First-principles data

1. La3Au [P4/mmm, no. 123]: PET-OMat-S (machine-learned potential) polycrystalline shear modulus in the Voigt-Reuss-Hill approximation 17.08 GPa, Hill Young's modulus E_H 43.30 GPa, elastic stiffness coefficient c11 60.72 GPa, elastic stiffness coefficient c12 19.26 GPa, elastic stiffness coefficient c13 23.72 GPa, elastic stiffness coefficient c33 33.91 GPa